polar orthorhombic (Pca21) ZrO2 with Sm on 6.25% of the cation sites and compensating vacancies on 1.56% of the O sites, stress-free, one quasi-random Zr30Sm2O63 cell by r2SCAN+rVV10 => mean Born effective charge of Sm 4.11 e, mean Born effective charge of Zr 5.35 e, mean Born effective charge of O -2.68 e
bare W(110), reaction [CH3O3S]* + HfCp(NMe2)3 → NMe2* + [CH3O3S]Hf(C5H5)(NMe2)2* (HfCp(NMe2)3 = (cyclopentadienyl)tris(dimethylamido)hafnium) at a full inhibitor layer of methanesulfonic acid (bound by MeSO3H → CH3SO3* + ½ H2; 6.1 per nm²), less one molecule per cell,, 1.48 nm² cell, gas at 10 Pa by transition-state theory on rev-vdW-DF2//r2SCAN+rVV10 (remark: not checked against measurements; a lower path may exist; from a constrained structure, not a true saddle; with estimated vibrations) => log10 of the rate constant of the reaction from the adsorbed state in s⁻¹ (250 °C) -47.5